DFT results

Calculations on orthorhombic Pb3HfTi2O9 [Cmmm, orthorhombic] (under 2 GPa pressure) with r²SCAN yield a longest O bond length in the first coordination shell of 2.066 angstrom and a volumetric strain of -1.091 %. Calculations on monoclinic CaVAsO6 [Cm, monoclinic] (biaxial ε∥ = +0.5%, (001) plane) with r²SCAN yield a longest O bond length in the first coordination shell of 1.959 angstrom.